{"compound": "NaMoO2", "space_group": "R-3m, #166", "system": "(11-20) surface, thickness t = 4.2 Å", "method": "r2SCAN meta-GGA", "density of states within about 0.2 eV of the Fermi level [states/eV per atom]": 0.535}
{"compound": "ordered Sb2S1.5Te1.5", "system": "neutral Sb vacancy (next to 1 S and 5 Te) in a sheet, 20-atom simulation cell", "method": "DFT (PBEsol)", "remark": "doubtful", "work function [eV]": 5.75}
{"compound": "Bi2SeTe2", "space_group": "R3m, #160", "experimental value": "Bi2SeTe2 (R-3m): band gap = 0.3 eV", "method": "GLLB-SC", "calculated band gap [eV]": 0.93}
{"compound": "zincblende aluminium nitride", "experimental value": "band gap = 5.34 eV (zincblende)", "method": "DFT (PBE)", "calculated widest gap near the Fermi level [eV]": 3.305, "calculated gap between filled and empty levels [eV]": 3.305}
{"compound": "HfZrNb3CN4", "space_group": "Imm2, #44", "method": "SevenNet-0 (machine-learned potential)", "remark": "doubtful: the cell and its end members may not have kept one structure", "energy of mixing from Zr2Nb3CN4 and Hf2Nb3CN4 in the Immm structure [meV/atom]": -0.814}
{"compound": "Ti4C3N", "space_group": "R-3m", "system": "(11-20) surface, 4.5 Å film", "method": "DFT (PBEsol)", "density of states within about 0.2 eV of the Fermi level [states/eV per atom]": 0.501}
{"compound": "CoCuSi2", "space_group": "Pmn2_1, #31", "method": "DFT (PBE)", "formation energy [eV per atom]": -0.21}
{"compound": "Pb4CdSTe4", "space_group": "R3m, #160", "method": "r2SCAN meta-GGA", "remark": "doubtful", "mean electron effective mass [electron masses]": 0.16}
{"compound": "Ag2AlInTe4", "space_group": "C2, #5", "method": "r2SCAN meta-GGA", "volume [Å³ per atom]": 32.3}
{"compound": "Mg3Au", "system": "(0001)-oriented film, thickness ≈ 8 Å, In substituted for the outermost Mg", "method": "DFT (PBEsol)", "mean distance to the nearest neighbour [Å]": 2.744, "height between the outermost atoms [Å]": 7.059, "distance from a replaced site to the nearest atom of the rest of the film [Å]": 2.912}
{"compound": "BaMg2N2", "system": "(110)-oriented film, thickness t ≈ 11 Å (ordered-cell indices), Sr substitution at the outermost Ba sites", "method": "HSE06 hybrid DFT", "electron affinity [eV]": 3.00}
{"compound": "ordered Mg0.25Zn0.75O", "space_group": "Amm2, #38", "method": "DFT (PBEsol)", "remark": "doubtful", "static dielectric constant": 8.3}
{"compound": "HfZrCN", "space_group": "R3m, #160", "system": "neutral Hf-on-Zr antisite, 28-atom simulation cell", "method": "revPBE", "density of states within about 0.4 eV of the Fermi level [states/eV per atom]": 0.235}
{"compound": "SiSn", "space_group": "P3m1", "system": "(11-20) surface, 6.4 Å film, hydrogen-capped", "method": "DFT-LDA", "remark": "doubtful: it includes the strain energy of another functional's geometry", "surface energy relative to the bulk and H2 molecules [J/m²]": -0.002}
{"compound": "HfSSe", "space_group": "P3m1, #156", "system": "2D form, layer number N = 1", "method": "rVV10", "electron affinity [eV]": 5.04}
{"compound": "ordered Ga0.5Al0.5As", "space_group": "P3m1, #156", "system": "Zn dopant on a Ga site (site 3 of 3), substituted fraction x = 1/9", "method": "DFT (PBE)", "remark": "doubtful", "calculated widest gap near the Fermi level [eV]": 0.815}
{"compound": "AlInO3", "space_group": "R3c", "system": "neutral O vacancy, 40-atom cell, from the pure elements", "method": "r2SCAN+D3(BJ)-ATM", "formation energy [eV]": 5.35}
{"compound": "C", "system": "O substituting for C in a sheet, 1 in 32", "method": "DFT (PBE)", "ionization potential [eV]": 4.00}
{"compound": "ordered In0.5Ga0.5N", "space_group": "Pmn2_1, #31", "system": "(100) surface, thickness t = 8.5 Å", "method": "PBE+D3(BJ)", "ionization potential [eV]": 5.48}
{"compound": "cotunnite-type calcium dihydride", "system": "(010) surface, thickness t = 8.9 Å", "method": "r2SCAN meta-GGA", "ionization potential [eV]": 4.69}
{"compound": "tetragonal tungsten silicide", "system": "(001) surface, thickness t = 15.6 Å", "experimental value": "WSi2 (I4/mmm): work function = 4.7 eV (300 K)", "method": "DFT (PBEsol)", "work function [eV]": 4.55}
{"compound": "delafossite copper indium oxide", "space_group": "R-3m, #166", "system": "Hg dopant on an In site, substituted fraction x = 1/7", "method": "PBE+D3", "remark": "doubtful: a missing or small moment may come from starting with too little spin, or none", "net spin moment of the cell [μB]": 0.000, "largest spin moment on one atom [μB]": 0.000}
{"compound": "LaSbTe", "space_group": "P4/nmm", "system": "neutral Sb-on-Te antisite, 24-atom cell, from the pure elements", "method": "PET-OMat-S (machine-learned potential)", "formation energy [eV]": 1.75}
{"compound": "Si2CGe", "space_group": "P3m1, #156", "method": "SCAN", "density of states within about 0.4 eV of the Fermi level [states/eV per atom]": 0.133}
{"compound": "In3NP2", "space_group": "P3m1, #156", "method": "PET-OMAD-S (machine-learned potential)", "formation energy [eV per atom]": 0.01}
{"compound": "WTi3O8", "space_group": "Cmmm, #65", "system": "Bi dopant on a Ti site (site 1 of 2), substituted fraction x = 1/6", "method": "DFT (PBE)", "largest spin moment on one atom [μB]": 0.356}
{"compound": "HfPtSe2Te2", "space_group": "P3m1, #156", "system": "neutral Hf vacancy, 24 atoms per supercell, pure elements as reference", "method": "optB88-vdW", "remark": "doubtful: it includes the strain energy of another functional's geometry", "formation energy [eV]": 4.68}
{"compound": "tantalum(IV) selenide", "space_group": "P6_3/mmc, #194", "system": "vanadium dopant on a Ta site, substituted fraction x = 1/8", "method": "PBE+D3(BJ)", "lattice constant a [Å]": 3.413, "lattice constant c [Å]": 12.66, "mean distance from the doped site to its 6 nearest neighbours [Å]": 2.542, "change in volume per atom [%]": -1.002}
{"compound": "LaOs2Si2", "space_group": "I4/mmm, #139", "system": "(100) surface, thickness t = 6.3 Å", "method": "r2SCAN meta-GGA", "work function [eV]": 4.13}
{"compound": "Cs4Sb3AsP2", "space_group": "Cm", "method": "DFT (PBE)", "formation energy [eV per atom]": -0.40}
{"compound": "TaNb2C3", "space_group": "Immm", "method": "DFT (PBE)", "formation energy [eV per atom]": -0.63}
{"compound": "TiTaSi4", "space_group": "Amm2, #38", "system": "(010) surface, thickness t = 3.5 Å", "method": "DFT (PBEsol)", "work function [eV]": 4.71}